Computed values

methylated a-SiO₂ representing SiOCH, with surface densities of 2.8 nm⁻² for Si-CH₃ and 1.4 nm⁻² for OH, RuO4 adsorbed on a full inhibitor layer of octylphosphonic acid (bound by OctPO3H2 + OH* → PC8H18O3* + H2O; 0.7 per nm²), 1.45 nm² supercell, gas pressure 10 Pa by transition-state theory on rev-vdW-DF2//r²SCAN+rVV10 (remark: not checked against measurements; one patch of a glass that a learned potential made; the slab may have a lower form; with estimated vibrations) => log10 of the equilibrium fractional coverage by the intact molecule, ignoring reactions (250 °C) -9.4
decomposition of surface-bound SiF₃CH₃ to surface-bound CH₃ and SiF₃ on silicon-terminated Mo₃Si(110) by RPBE//rev-vdW-DF2 (remark: DFT didn't follow the whole path; the reactant is unbound in this method, so this means little) => activation barrier from the adsorbed reactant 1.47 eV
H₂S adsorbate on a bare germanium (100) substrate, p(2×2) buckled-dimer surface, molecular adsorbate, areal density 0.78 nm⁻² by RPA@PBEsol//r²SCAN+rVV10 (remark: this method missed its lab check) => adsorption energy (negative if bound) -0.58 eV
4H-SiC, (V_{C}–Cl_{C}) defect complex, h-site C next to h-site C, N↑ − N↓ equivalent to 1 μB with defect charge +2 and 0 μB with defect charge +1, not the ground-state form but a metastable one at charge +2 by r²SCAN (remark: such energies were too low in their lab check) => vertical emission energy if radiative (electron capture at charge +2) 1.17 eV, vertical photoionization energy (electron release from charge +1) 2.13 eV, vertical emission energy if radiative (hole capture at charge +1) 0.48 eV, vertical photoionization energy (hole release from charge +2) 1.44 eV
amorphous HfO2 with 6.7 OH per nm², full inhibitor layer of pentanenitrile (bound by BuCN + H* → C5H10N*), 1.19 nm² cell, 3.3 molecules per nm² by ωB97M-V//r²SCAN+rVV10 (remark: r2SCAN+rVV10 missed its lab check on layers' densities and losses; one patch of a glass that a learned potential made; this layer may not form) => mean reaction energy per molecule -1.28 eV, reaction energy of putting back the most weakly held molecule -1.22 eV
Si₃N₄ (amorphous, surface NH₂: 4.3 nm⁻², surface NH: 4.3 nm⁻²), etch step (*N)2SiF2 + HF(g) + H2O(g) → (*N)SiF3 + *NH + H2O(g) (HF breaking the Si-N back bond, with H2O as the proton's relay; once the site has reacted with 1 HF), central Si with r(Si–F) = 1.59, 1.61 Å and r(Si–N) = 1.73, 1.75 Å before reaction, scissile bond 1.73 Å, A_cell = 1.16 nm² by r²SCAN+rVV10 (remark: its edge-sharing tetrahedra may be unusually reactive; one patch of a glass that a learned potential made; one site of one small amorphous model; the surface is metastable, as it has a lower form) => length of the new Si-F bond in the product 1.58 Å, length of the new N-H bond in the product 1.02 Å
H loss from cyclo[CH₂CH₂CH₂CH₂CH₂CH₂CHCH]* to the surface, giving cyclo[CH₂CH₂CH₂CHCH₂CH₂CHCH]* + H*, on Al/Ir-terminated IrAl(110) by r²SCAN+rVV10//rev-vdW-DF2 (remark: not checked against measurements) => reaction energy (each species adsorbed separately) 0.36 eV
gaseous SI⁻, singlet, anion of: sulfur monoiodide by ωB97X-D3(BJ) => zero-point energy 0.023 eV, harmonic wavenumber 370 cm-1
gas-phase reaction YCp2(vinyl) → YCp2 + vinyl by a collision-limit estimate on ωB97M-V//PBE0-D3(BJ) (remark: not checked against measurements) => log10 of an upper bound on the high-pressure rate constant in s⁻¹ (200 °C) -20.0, log10 of an upper bound on the high-pressure rate constant in s⁻¹ (300 °C) -13.2, log10 of an upper bound on the high-pressure rate constant in s⁻¹ (400 °C) -8.4
bare NiAl (110) substrate, O atom (bonded to C, and to Al of the surface; one of 2 alike) of intact adsorbed W(CO)6, adsorbed at an areal density of 1.08/nm² by PBEsol ΔSCF on r²SCAN+rVV10 geometries (remark: its lab check passed, but had no case like this; at best metastable, as a reacted form is lower) => core-level O 1s binding energy (from the Fermi level, calibrated to one measured line) 531.74 eV
outward diffusion of N at the Al-terminated Al3Ta(110) surface, 1.4 N atoms/nm², from its most stable site 2.15 to 4.3 Å deep to that up to 2.15 Å deep by rev-vdW-DF2 (remark: not checked against measurements) => overall barrier (without zero-point energy) 1.06 eV, zero-point correction to the barrier -0.01 eV, rate prefactor (300 °C) 7.2e+12 s⁻¹
clean TiN(100) slab versus an a-Si₃N₄ slab with mixed termination (4.3 NH₂ + 4.3 NH per nm²), initial uptake of (1-ethyl-1,4-cyclohexadiene)(ethylbenzene)ruthenium after the inhibitor acetic acid (100 Pa; a full layer wherever it stays), precursor pressure of 10 Pa by transition-state theory on r²SCAN+rVV10 (no better than guessing on published processes) (remark: this method missed its lab check on sticking probabilities; first steps on ideal surfaces, not a film's selectivity; one patch of a glass that a learned potential made; the slab has a lower form; this approach missed its lab check on selectivity; uptake on Si3N4 is rough; uptake on TiN(100) may be too low) => log10 of the uptake rate on TiN(100) over that on Si3N4 (150 °C) -32.8, log10 of the uptake rate on TiN(100) over that on Si3N4 (250 °C) -26.9, log10 of the uptake rate on TiN(100) over that on Si3N4 (350 °C) -22.8